Relaxed structures from a DFT study of N2H4 adsorbed on Ru(10-15) precovered with 2.2 tmm per nm²

They can include metastable forms and reference structures, such as a clean host or a free molecule. Learned potentials proposed many of the starting structures, and made any amorphous part.

A slab (C12H22N2Ru80), relaxed in rev-vdW-DF2 with the first 40 atoms held:
116
Lattice="12.5651 0 0 -1.1695 10.7792 0 0 0 22.5" pbc="T T F"
Ru 6.883 0.747 6
Ru 6.591 3.442 6
Ru 6.299 6.136 6
Ru 6.006 8.831 6
Ru 0.308 0.034 6.134
Ru 0.016 2.728 6.134
Ru -0.276 5.423 6.134
Ru -0.569 8.118 6.134
Ru 4.544 1.856 6.804
Ru 4.252 4.551 6.804
Ru 3.96 7.246 6.804
Ru 3.667 9.941 6.804
Ru 10.535 1.143 6.937
Ru 10.242 3.838 6.937
Ru 9.95 6.533 6.937
Ru 9.657 9.227 6.937
Ru 2.498 0.271 7.607
Ru 2.205 2.966 7.607
Ru 1.913 5.661 7.607
Ru 1.621 8.355 7.607
Ru 8.196 2.252 7.741
Ru 7.903 4.947 7.741
Ru 7.611 7.642 7.741
Ru 7.318 10.337 7.741
Ru 0.159 1.381 8.411
Ru -0.134 4.075 8.411
Ru -0.426 6.77 8.411
Ru -0.718 9.465 8.411
Ru 6.149 0.667 8.544
Ru 5.857 3.362 8.544
Ru 5.564 6.057 8.544
Ru 5.272 8.752 8.544
Ru 10.385 2.49 9.214
Ru 10.092 5.185 9.214
Ru 9.8 7.88 9.214
Ru 9.508 10.574 9.214
Ru 3.81 1.777 9.348
Ru 3.518 4.471 9.348
Ru 3.225 7.166 9.348
Ru 2.933 9.861 9.348
Ru 8.339 0.909 10.017
Ru 8.046 3.601 10.012
Ru 7.759 6.29 10.016
Ru 7.47 8.992 10.008
Ru 1.769 0.194 10.129
Ru 1.471 2.884 10.115
Ru 1.181 5.579 10.13
Ru 0.881 8.274 10.125
Ru 5.987 2.015 10.785
Ru 5.699 4.709 10.801
Ru 5.422 7.401 10.774
Ru 5.122 10.106 10.771
Ru 11.985 1.297 10.924
Ru 11.702 3.998 10.912
Ru 11.39 6.698 10.942
Ru 11.099 9.377 10.951
Ru 3.926 0.449 11.636
Ru 3.632 3.126 11.621
Ru 3.342 5.819 11.607
Ru 3.041 8.52 11.634
Ru 9.634 2.414 11.717
Ru 9.316 5.093 11.739
Ru 9.029 7.805 11.723
Ru 8.786 10.503 11.691
Ru 1.565 1.517 12.331
Ru 0.998 6.92 12.32
Ru 0.726 9.666 12.325
Ru 1.31 4.272 12.381
Ru 6.67 8.855 12.445
Ru 7.586 0.8 12.502
Ru 7.275 3.532 12.466
Ru 6.982 6.197 12.474
Ru 11.81 2.653 13.082
Ru 11.518 5.313 13.092
Ru 11.065 10.762 13.134
Ru 4.711 7.351 13.221
Ru 11.3 8.056 13.176
Ru 4.4 9.971 13.239
Ru 5.302 1.948 13.316
Ru 4.948 4.658 13.331
C 1.885 4.742 14.443
C 8.301 0.611 14.547
H 9.715 4.345 14.601
H 1.402 5.696 14.73
H 8.867 8.473 14.73
H 7.777 10.515 14.68
H 8.803 1.558 14.779
C 3.324 4.768 14.792
C 9.877 8.078 14.868
C 6.946 0.482 15.03
H 3.5 2.623 14.996
H 1.406 3.917 14.998
N 10.666 4.494 14.995
C 4.092 5.995 14.959
H 3.471 6.928 14.954
N 11.277 3.178 15.15
C 4.066 3.565 15.051
C -0.329 8.332 15.163
C 10.95 8.975 15.199
C 5.179 9.963 15.24
C 10.785 10.431 15.22
C 6.169 1.673 15.273
H 9.902 7.064 15.277
H 0.572 8.943 15.271
H 5.874 9.14 15.444
H 6.756 2.572 15.508
H 9.78 10.755 15.524
H -0.246 7.324 15.583
H 10.66 2.53 15.662
H 12.144 3.302 15.685
H 0.185 0.184 15.761
H 4.849 6 15.752
H 4.804 3.608 15.855
H 10.589 4.985 15.898
H 4.287 9.951 15.883
H 5.321 1.519 15.953

A slab (C12H22N2Ru80), relaxed in rev-vdW-DF2 with the first 40 atoms held:
116
Lattice="12.5651 0 0 -1.1695 10.7792 0 0 0 22.5" pbc="T T F"
Ru 6.883 0.747 6
Ru 6.591 3.442 6
Ru 6.299 6.136 6
Ru 6.006 8.831 6
Ru 0.308 0.034 6.134
Ru 0.016 2.728 6.134
Ru -0.276 5.423 6.134
Ru -0.569 8.118 6.134
Ru 4.544 1.856 6.804
Ru 4.252 4.551 6.804
Ru 3.96 7.246 6.804
Ru 3.667 9.941 6.804
Ru 10.535 1.143 6.937
Ru 10.242 3.838 6.937
Ru 9.95 6.533 6.937
Ru 9.657 9.227 6.937
Ru 2.498 0.271 7.607
Ru 2.205 2.966 7.607
Ru 1.913 5.661 7.607
Ru 1.621 8.355 7.607
Ru 8.196 2.252 7.741
Ru 7.903 4.947 7.741
Ru 7.611 7.642 7.741
Ru 7.318 10.337 7.741
Ru 0.159 1.381 8.411
Ru -0.134 4.075 8.411
Ru -0.426 6.77 8.411
Ru -0.718 9.465 8.411
Ru 6.149 0.667 8.544
Ru 5.857 3.362 8.544
Ru 5.564 6.057 8.544
Ru 5.272 8.752 8.544
Ru 10.385 2.49 9.214
Ru 10.092 5.185 9.214
Ru 9.8 7.88 9.214
Ru 9.508 10.574 9.214
Ru 3.81 1.777 9.348
Ru 3.518 4.471 9.348
Ru 3.225 7.166 9.348
Ru 2.933 9.861 9.348
Ru 8.346 0.898 10.017
Ru 8.05 3.599 10.023
Ru 7.757 6.301 10.018
Ru 7.465 8.991 10.017
Ru 1.764 0.188 10.122
Ru 1.483 2.882 10.122
Ru 1.183 5.588 10.122
Ru 0.884 8.277 10.125
Ru 6.005 2.016 10.735
Ru 5.696 4.705 10.804
Ru 5.412 7.404 10.771
Ru 5.121 10.095 10.774
Ru 11.977 1.322 10.923
Ru 11.677 3.993 10.949
Ru 11.392 6.664 10.927
Ru 11.095 9.383 10.899
Ru 3.927 0.422 11.642
Ru 3.634 3.119 11.641
Ru 3.04 8.512 11.625
Ru 9.62 2.396 11.73
Ru 9.317 5.108 11.713
Ru 3.332 5.813 11.653
Ru 9.048 7.796 11.735
Ru 8.756 10.5 11.734
Ru 1.579 1.561 12.321
Ru 1.284 4.225 12.323
Ru 0.99 6.895 12.325
Ru 0.672 9.606 12.397
Ru 7.522 0.873 12.465
Ru 7.272 3.491 12.472
Ru 6.965 6.187 12.464
Ru 6.716 8.895 12.52
Ru 11.9 2.67 13.108
Ru 11.61 5.328 13.118
Ru 11.197 8.011 13.106
Ru 10.915 10.747 13.105
Ru 4.409 10.053 13.24
Ru 5.22 1.894 13.256
Ru 5.035 4.622 13.347
Ru 4.671 7.34 13.256
H 9.549 4.432 14.318
C 7.303 8.928 14.623
C 1.008 9.602 14.566
N 10.458 4.521 14.825
H 7.872 8.018 14.848
H 1.642 8.738 14.802
H 7.874 9.846 14.807
H 1.486 10.558 14.815
N 10.953 3.161 15.032
H 2.745 4.054 15.038
C -0.384 9.478 14.988
C 3.73 4.517 15.144
C 5.921 8.933 15.055
C 11.611 8.161 15.198
C 5.209 10.174 15.216
C 11.385 10.676 15.19
C 4.779 2.204 15.31
H 10.192 2.528 15.316
H 7.022 3.643 15.299
C 6.146 4.301 15.268
C 5.232 7.682 15.285
H 7.002 0.282 15.37
C 4.861 3.665 15.353
H 0.561 0.785 15.486
H 3.768 1.803 15.483
H -0.243 7.384 15.503
H 3.728 5.524 15.562
H 10.304 5.013 15.718
H 6.305 5.273 15.731
H 5.875 6.883 15.656
H 11.673 3.19 15.761
H 4.291 7.77 15.848
H 10.662 8.139 15.754
H 10.46 10.533 15.766
H 5.527 1.703 15.934
H 4.321 10.141 15.863

A slab (C12H22N2Ru80), relaxed in rev-vdW-DF2 with the first 40 atoms held:
116
Lattice="12.5651 0 0 -1.1695 10.7792 0 0 0 22.5" pbc="T T F"
Ru 6.883 0.747 6
Ru 6.591 3.442 6
Ru 6.299 6.136 6
Ru 6.006 8.831 6
Ru 0.308 0.034 6.134
Ru 0.016 2.728 6.134
Ru -0.276 5.423 6.134
Ru -0.569 8.118 6.134
Ru 4.544 1.856 6.804
Ru 4.252 4.551 6.804
Ru 3.96 7.246 6.804
Ru 3.667 9.941 6.804
Ru 10.535 1.143 6.937
Ru 10.242 3.838 6.937
Ru 9.95 6.533 6.937
Ru 9.657 9.227 6.937
Ru 2.498 0.271 7.607
Ru 2.205 2.966 7.607
Ru 1.913 5.661 7.607
Ru 1.621 8.355 7.607
Ru 8.196 2.252 7.741
Ru 7.903 4.947 7.741
Ru 7.611 7.642 7.741
Ru 7.318 10.337 7.741
Ru 0.159 1.381 8.411
Ru -0.134 4.075 8.411
Ru -0.426 6.77 8.411
Ru -0.718 9.465 8.411
Ru 6.149 0.667 8.544
Ru 5.857 3.362 8.544
Ru 5.564 6.057 8.544
Ru 5.272 8.752 8.544
Ru 10.385 2.49 9.214
Ru 10.092 5.185 9.214
Ru 9.8 7.88 9.214
Ru 9.508 10.574 9.214
Ru 3.81 1.777 9.348
Ru 3.518 4.471 9.348
Ru 3.225 7.166 9.348
Ru 2.933 9.861 9.348
Ru 8.339 0.909 10.017
Ru 8.046 3.601 10.011
Ru 7.759 6.289 10.015
Ru 7.47 8.991 10.008
Ru 1.77 0.194 10.129
Ru 1.472 2.884 10.115
Ru 1.181 5.579 10.13
Ru 0.881 8.273 10.125
Ru 5.987 2.015 10.786
Ru 5.699 4.709 10.801
Ru 5.422 7.401 10.774
Ru 5.122 10.106 10.771
Ru 11.985 1.296 10.924
Ru 11.702 3.998 10.912
Ru 11.39 6.697 10.942
Ru 11.099 9.376 10.951
Ru 3.926 0.448 11.637
Ru 3.632 3.125 11.621
Ru 3.342 5.819 11.607
Ru 3.041 8.519 11.634
Ru 9.634 2.414 11.717
Ru 9.316 5.093 11.739
Ru 9.029 7.805 11.723
Ru 8.787 10.502 11.69
Ru 1.564 1.516 12.331
Ru 0.998 6.919 12.32
Ru 0.727 9.666 12.325
Ru 1.31 4.27 12.381
Ru 6.67 8.855 12.445
Ru 7.587 0.8 12.502
Ru 7.275 3.531 12.466
Ru 6.982 6.197 12.474
Ru 11.81 2.652 13.083
Ru 11.518 5.312 13.092
Ru 11.066 10.76 13.134
Ru 4.711 7.35 13.221
Ru 11.3 8.055 13.176
Ru 4.401 9.97 13.239
Ru 5.303 1.947 13.317
Ru 4.949 4.657 13.33
C 1.888 4.731 14.444
C 8.305 0.61 14.545
H 9.713 4.344 14.598
H 1.403 5.682 14.733
H 8.87 8.47 14.731
H 7.784 10.516 14.677
H 8.806 1.559 14.777
C 3.327 4.761 14.792
C 9.879 8.075 14.87
C 6.951 0.478 15.029
H 3.508 2.616 14.995
C 4.072 3.56 15.05
H 1.412 3.903 14.996
N 10.663 4.491 14.994
C 4.091 5.99 14.959
H 3.468 6.921 14.954
N 11.272 3.174 15.149
C -0.326 8.328 15.164
C 10.953 8.971 15.2
C 5.185 9.958 15.238
C 10.789 10.427 15.221
C 6.173 1.668 15.273
H 9.903 7.06 15.277
H 0.575 8.938 15.27
H 5.881 9.136 15.44
H 6.759 2.567 15.509
H 9.784 10.751 15.527
H -0.242 7.319 15.582
H 10.651 2.525 15.655
H 12.136 3.295 15.69
H 0.189 0.179 15.761
H 4.848 5.997 15.753
H 4.811 3.604 15.854
H 10.585 4.981 15.898
H 4.294 9.946 15.883
H 5.326 1.512 15.953

A slab (C12H22N2Ru80), relaxed in rev-vdW-DF2 with the first 40 atoms held:
116
Lattice="12.5651 0 0 -1.1695 10.7792 0 0 0 22.5" pbc="T T F"
Ru 6.883 0.747 6
Ru 6.591 3.442 6
Ru 6.299 6.136 6
Ru 6.006 8.831 6
Ru 0.308 0.034 6.134
Ru 0.016 2.728 6.134
Ru -0.276 5.423 6.134
Ru -0.569 8.118 6.134
Ru 4.544 1.856 6.804
Ru 4.252 4.551 6.804
Ru 3.96 7.246 6.804
Ru 3.667 9.941 6.804
Ru 10.535 1.143 6.937
Ru 10.242 3.838 6.937
Ru 9.95 6.533 6.937
Ru 9.657 9.227 6.937
Ru 2.498 0.271 7.607
Ru 2.205 2.966 7.607
Ru 1.913 5.661 7.607
Ru 1.621 8.355 7.607
Ru 8.196 2.252 7.741
Ru 7.903 4.947 7.741
Ru 7.611 7.642 7.741
Ru 7.318 10.337 7.741
Ru 0.159 1.381 8.411
Ru -0.134 4.075 8.411
Ru -0.426 6.77 8.411
Ru -0.718 9.465 8.411
Ru 6.149 0.667 8.544
Ru 5.857 3.362 8.544
Ru 5.564 6.057 8.544
Ru 5.272 8.752 8.544
Ru 10.385 2.49 9.214
Ru 10.092 5.185 9.214
Ru 9.8 7.88 9.214
Ru 9.508 10.574 9.214
Ru 3.81 1.777 9.348
Ru 3.518 4.471 9.348
Ru 3.225 7.166 9.348
Ru 2.933 9.861 9.348
Ru 8.343 0.902 10.018
Ru 8.051 3.601 10.015
Ru 7.763 6.296 10.027
Ru 7.469 8.995 10.018
Ru 1.767 0.193 10.124
Ru 1.48 2.883 10.115
Ru 1.192 5.587 10.129
Ru 0.883 8.273 10.119
Ru 5.423 7.407 10.739
Ru 5.997 2.016 10.767
Ru 5.699 4.712 10.793
Ru 5.122 10.101 10.776
Ru 11.981 1.305 10.935
Ru 11.69 4.001 10.935
Ru 11.393 6.687 10.96
Ru 11.099 9.373 10.95
Ru 3.921 0.431 11.625
Ru 3.631 3.126 11.649
Ru 3.348 5.811 11.642
Ru 3.052 8.513 11.638
Ru 9.639 2.407 11.706
Ru 9.322 5.094 11.717
Ru 9.028 7.806 11.727
Ru 8.774 10.497 11.702
Ru 1.573 1.524 12.335
Ru 1.287 4.234 12.328
Ru 1.007 6.897 12.333
Ru 0.719 9.652 12.323
Ru 7.579 0.847 12.514
Ru 7.253 3.535 12.46
Ru 6.971 6.229 12.476
Ru 6.66 8.864 12.459
Ru 11.887 2.666 13.1
Ru 11.615 5.313 13.119
Ru 11.058 10.755 13.132
Ru 11.302 8.052 13.18
Ru 4.41 9.993 13.243
Ru 5.255 1.93 13.258
Ru 5.032 4.65 13.336
Ru 4.63 7.35 13.253
H 9.656 4.362 14.424
C 8.131 1.014 14.617
H 8.858 8.492 14.716
H 8.917 0.28 14.824
H 8.427 2.051 14.831
N 10.569 4.479 14.913
C 9.863 8.086 14.863
C 6.795 0.666 15.058
N 11.125 3.145 15.098
C 6.235 5.213 15.146
H 6.96 6.039 15.133
C 3.893 4.518 15.229
H 2.836 4.794 15.202
C -0.342 8.342 15.174
C 10.936 8.98 15.201
C 5.254 10.064 15.206
C 10.766 10.434 15.216
C 5.821 1.705 15.304
C 4.487 6.988 15.336
H 9.881 7.073 15.277
H 0.558 8.955 15.281
H 6.09 9.368 15.338
C 4.855 5.572 15.35
H 10.44 2.5 15.518
H 9.756 10.753 15.513
H 4.106 3.535 15.649
H 6.633 4.29 15.567
H 3.437 7.188 15.6
H -0.252 7.33 15.581
H 6.229 2.63 15.715
H 11.943 3.225 15.712
H 0.158 0.196 15.759
H 4.914 1.371 15.829
H 10.418 4.958 15.814
H 5.178 7.625 15.898
H 4.402 9.859 15.87

A slab (C12H18Ru80), relaxed in rev-vdW-DF2 with the first 40 atoms held:
110
Lattice="12.5651 0 0 -1.1695 10.7792 0 0 0 22.5" pbc="T T F"
Ru 6.883 0.747 6
Ru 6.591 3.442 6
Ru 6.299 6.136 6
Ru 6.006 8.831 6
Ru 0.308 0.034 6.134
Ru 0.016 2.728 6.134
Ru -0.276 5.423 6.134
Ru -0.569 8.118 6.134
Ru 4.544 1.856 6.804
Ru 4.252 4.551 6.804
Ru 3.96 7.246 6.804
Ru 3.667 9.941 6.804
Ru 10.535 1.143 6.937
Ru 10.242 3.838 6.937
Ru 9.95 6.533 6.937
Ru 9.657 9.227 6.937
Ru 2.498 0.271 7.607
Ru 2.205 2.966 7.607
Ru 1.913 5.661 7.607
Ru 1.621 8.355 7.607
Ru 8.196 2.252 7.741
Ru 7.903 4.947 7.741
Ru 7.611 7.642 7.741
Ru 7.318 10.337 7.741
Ru 0.159 1.381 8.411
Ru -0.134 4.075 8.411
Ru -0.426 6.77 8.411
Ru -0.718 9.465 8.411
Ru 6.149 0.667 8.544
Ru 5.857 3.362 8.544
Ru 5.564 6.057 8.544
Ru 5.272 8.752 8.544
Ru 10.385 2.49 9.214
Ru 10.092 5.185 9.214
Ru 9.8 7.88 9.214
Ru 9.508 10.574 9.214
Ru 3.81 1.777 9.348
Ru 3.518 4.471 9.348
Ru 3.225 7.166 9.348
Ru 2.933 9.861 9.348
Ru 8.348 0.902 10.018
Ru 8.057 3.598 10.026
Ru 7.76 6.297 10.012
Ru 7.466 8.99 10.015
Ru 1.763 0.188 10.118
Ru 1.48 2.884 10.126
Ru 1.183 5.585 10.123
Ru 0.883 8.279 10.122
Ru 6.004 2.017 10.753
Ru 5.703 4.704 10.777
Ru 5.409 7.404 10.771
Ru 5.118 10.095 10.775
Ru 11.965 1.316 10.92
Ru 11.669 3.991 10.945
Ru 11.384 6.672 10.918
Ru 11.095 9.383 10.894
Ru 3.919 0.415 11.638
Ru 3.624 3.127 11.644
Ru 3.036 8.509 11.627
Ru 9.626 2.399 11.746
Ru 9.324 5.104 11.745
Ru 3.327 5.811 11.656
Ru 9.051 7.794 11.73
Ru 8.753 10.498 11.736
Ru 1.577 1.56 12.317
Ru 1.272 4.227 12.329
Ru 0.994 6.897 12.32
Ru 0.671 9.611 12.389
Ru 7.54 0.851 12.456
Ru 7.265 3.507 12.483
Ru 6.955 6.189 12.453
Ru 6.717 8.881 12.512
Ru 11.887 2.667 13.088
Ru 11.588 5.332 13.083
Ru 11.203 8.008 13.096
Ru 10.912 10.75 13.097
Ru 5.208 1.893 13.242
Ru 4.419 10.049 13.237
Ru 5.022 4.62 13.313
Ru 4.665 7.331 13.255
C 7.346 8.815 14.6
C 1.026 9.622 14.554
H 7.884 7.883 14.81
H 1.665 8.763 14.793
H 7.949 9.709 14.794
H 1.496 10.582 14.799
H 7.405 3.676 14.91
C 6.519 4.335 14.969
C 5.967 8.865 15.034
C -0.366 9.489 14.971
C 11.637 8.166 15.179
C 5.306 10.137 15.175
C 11.395 10.682 15.174
H 7.154 0.208 15.302
C 5.223 2.228 15.334
C 5.271 3.689 15.313
C 4.09 4.501 15.31
C 5.234 7.646 15.287
H 3.126 3.991 15.385
H 6.764 5.321 15.364
H 0.555 0.798 15.475
H -0.214 7.394 15.49
H 4.275 1.815 15.713
H 4.115 5.502 15.736
H 5.835 6.822 15.68
H 10.687 8.131 15.729
H 10.462 10.539 15.736
H 6.09 1.772 15.82
H 4.291 7.781 15.838
H 4.442 10.163 15.856
